DFT results

A vacancy of N in wurtzite GaN (P63mc) (in its lowest form at each charge) was studied in hybrid DFT (HSE06) (remark: not checked against measurements), where its formation energy change ΔE_form of the defect in charge state 0 for a -1.5% hydrostatic change in cell volume equals -34 meV, its change in defect formation energy at -2% biaxial strain in the (001) plane for charge state 0 equals -207 meV, its strain-induced shift in formation energy for the lowest-energy defect orientation, uniaxial stress along [100], -1% strain, q = 0 equals -68 meV and its strain-induced shift in formation energy for the lowest-energy defect orientation, uniaxial stress along [100], +1% strain, q = 0 equals -14 meV.